{"compound": "monoclinic HfO2", "space_group": "P21/c", "system": "Ag on Hf's site, net spin 0 μB at charge +1 and 1 μB at charge 0", "method": "HISS", "remark": "one charge is never the lowest (negative U); such values missed their lab check", "vertical emission energy for radiative electron capture at charge state +1 [eV]": 3.04}